* Nb2RhPt (P4/mmm): r²SCAN interband ε2 (0.5 eV) 23, interband ε2 (0.75 eV) 18, interband ε2 (1 eV) 20, interband ε2 (1.25 eV) 24, interband ε2 (1.5 eV) 32, interband ε2 (2 eV) 36
* CaLaNi6Pt2B2 (P6/mmm): r²SCAN interband ε2 (0.5 eV) 79, interband ε2 (0.75 eV) 47, interband ε2 (1 eV) 36, interband ε2 (1.25 eV) 23, interband ε2 (1.5 eV) 20, interband ε2 (2 eV) 20
* Ca3LaPd8 (R3m): r²SCAN interband ε2 (3 eV) 13, interband ε2 (5 eV) 6.1
* SrMgAgAl2 (Imm2): r²SCAN interband ε2 (3 eV) 11, interband ε2 (5 eV) 3.4
* La2NiCu3 (Pmm2): r²SCAN interband ε2 (0.5 eV) 46, interband ε2 (0.75 eV) 48, interband ε2 (1 eV) 42, interband ε2 (1.25 eV) 33, interband ε2 (1.5 eV) 22, interband ε2 (2 eV) 15
* Ba4YCu3O9 (Pm-3n): r²SCAN interband ε2 (3 eV) 1.4, interband ε2 (5 eV) 1.5
* Fe3Ga2 (R-3m): r²SCAN interband ε2 (0.5 eV) 64, interband ε2 (0.75 eV) 39, interband ε2 (1 eV) 29, interband ε2 (1.25 eV) 27, interband ε2 (1.5 eV) 30, interband ε2 (2 eV) 23
* Mg7PtGe2 (P3m1): r²SCAN interband ε2 (3 eV) 24, interband ε2 (5 eV) 6.1
* Ca2Pd5SnGe2 (P4/mbm): r²SCAN interband ε2 (3 eV) 7.7, interband ε2 (5 eV) 6.6
* Y4Ni2Ag5 (P2/m): r²SCAN interband ε2 (3 eV) 8.7, interband ε2 (5 eV) 4.8
* YAg2GeSe4 (Cm): r²SCAN interband ε2 (0.5 eV) 16, interband ε2 (0.75 eV) 2.8, interband ε2 (1 eV) 3.3, interband ε2 (1.25 eV) 4.0, interband ε2 (1.5 eV) 3.3, interband ε2 (2 eV) 2.3
* Sc4GeAs2P (P2/m): r²SCAN interband ε2 (3 eV) 13, interband ε2 (5 eV) 8.1
* YZrNi8B2 (P6/mmm): r²SCAN interband ε2 (3 eV) 9.8, interband ε2 (5 eV) 7.4
* ordered FeCoNiGa0.5Al0.5 (P-4m2): r²SCAN interband ε2 (3 eV) 12, interband ε2 (5 eV) 6.2
* Y2Pt3Si5 (Ibam): r²SCAN interband ε2 (3 eV) 16, interband ε2 (5 eV) 9.4
* YMnCoC2 (I-4m2): r²SCAN interband ε2 (0.5 eV) 63, interband ε2 (0.75 eV) 47, interband ε2 (1 eV) 28, interband ε2 (1.25 eV) 23, interband ε2 (1.5 eV) 20, interband ε2 (2 eV) 16
* Mg2Zn15Ga2 (R-3m): r²SCAN interband ε2 (0.5 eV) 211, interband ε2 (0.75 eV) 116, interband ε2 (1 eV) 72, interband ε2 (1.25 eV) 61, interband ε2 (1.5 eV) 51, interband ε2 (2 eV) 39
* Ba3Au2Bi2 (C2/m): r2SCAN+rVV10 interband ε2 (3 eV) 9.8, interband ε2 (5 eV) 6.6
* La4Au (I4/mmm): r²SCAN interband ε2 (3 eV) 7.5, interband ε2 (5 eV) 4.5
* LaZn2InAl (I-4m2): r²SCAN interband ε2 (0.5 eV) 28, interband ε2 (0.75 eV) 30, interband ε2 (1 eV) 33, interband ε2 (1.25 eV) 30, interband ε2 (1.5 eV) 25, interband ε2 (2 eV) 26
* Ca3Ni4P4 (Immm): r²SCAN interband ε2 (0.5 eV) 42, interband ε2 (0.75 eV) 22, interband ε2 (1 eV) 15, interband ε2 (1.25 eV) 16, interband ε2 (1.5 eV) 15, interband ε2 (2 eV) 11
* Ca4InBi (P4/mmm): r²SCAN interband ε2 (3 eV) 9.9, interband ε2 (5 eV) 4.6
* MgHfZr2 (R-3m): r²SCAN interband ε2 (0.5 eV) 95, interband ε2 (0.75 eV) 42, interband ε2 (1 eV) 29, interband ε2 (1.25 eV) 24, interband ε2 (1.5 eV) 23, interband ε2 (2 eV) 25
* La6RuGe2 (P-62m): r²SCAN interband ε2 (0.5 eV) 79, interband ε2 (0.75 eV) 55, interband ε2 (1 eV) 39, interband ε2 (1.25 eV) 25, interband ε2 (1.5 eV) 19, interband ε2 (2 eV) 22
* Ta4NbSn2 (R-3m): r²SCAN interband ε2 (0.5 eV) 58, interband ε2 (0.75 eV) 47, interband ε2 (1 eV) 39, interband ε2 (1.25 eV) 32, interband ε2 (1.5 eV) 26, interband ε2 (2 eV) 21
* NdAg2Ge2 (I4/mmm): r²SCAN interband ε2 (0.5 eV) 28, interband ε2 (0.75 eV) 33, interband ε2 (1 eV) 41, interband ε2 (1.25 eV) 28, interband ε2 (1.5 eV) 20, interband ε2 (2 eV) 13
* Sc5GeSe5 (C2/m): r²SCAN interband ε2 (3 eV) 8.8, interband ε2 (5 eV) 7.3
* Fe6Al2B (Fm-3m): r²SCAN interband ε2 (3 eV) 13, interband ε2 (5 eV) 5.8
* AgScTe2O8 (Cmmm): r²SCAN interband ε2 (3 eV) 1.4, interband ε2 (5 eV) 1.9
* Ti4Ru5Al (P4/mmm): r²SCAN interband ε2 (0.5 eV) 23, interband ε2 (0.75 eV) 14, interband ε2 (1 eV) 6.6, interband ε2 (1.25 eV) 10, interband ε2 (1.5 eV) 22, interband ε2 (2 eV) 31
* Rh5B4 (P63/mmc): r²SCAN interband ε2 (0.5 eV) 26, interband ε2 (0.75 eV) 15, interband ε2 (1 eV) 19, interband ε2 (1.25 eV) 24, interband ε2 (1.5 eV) 24, interband ε2 (2 eV) 15
* CaHfAsP (R3m): r²SCAN interband ε2 (0.5 eV) 1.7, interband ε2 (0.75 eV) 0.37, interband ε2 (1 eV) 1.8, interband ε2 (1.25 eV) 15, interband ε2 (1.5 eV) 20, interband ε2 (2 eV) 16